| Formula | Symmetry | Case | Theory | Calculated band gap Eg [eV] |
|---|---|---|---|---|
| hexagonal AsBiK6 | P-6m2 | - | LDA | 0.00 |
| trigonal zinc tin chloride ZnSnCl6 | P-3 | - | HSE06 | 2.45 |
| tetragonal Ag2CaGeS4 | I-42m | -1.5% uniaxial strain along [001] | LDA | 0.00 |
| IFCl2 | P-1 | - | LDA | 1.56 |
| Zn4SeTe2S | Cm | +0.8% uniaxial strain along [001] | optB88-vdW | 0.95 |
| rhombohedral Cs-Na-In-Bi compound CsNaInBi | R3m | - | HSE06 | 0.71 |
| triclinic Br6PdTe2 | P-1 | - | HSEsol | 1.78 |
| rhombohedral magnesium scandium tungsten oxide Mg2ScWO6 | R3 | R3 order with 25% unlike pairs | PBEsol | 0.00 |
| LaMnPtGe2 | I-4m2 | - | HSE06 | 0.00 |
| orthorhombic Al-In compound AlIn | Pmmn | - | WC | 0.00 |
| Ti3Te4 | C2/m | at 4.5 GPa | revTPSS | 0.00 |
| orthorhombic titanium germanide TiGe3 | Cmcm | - | HSE06 | 0.00 |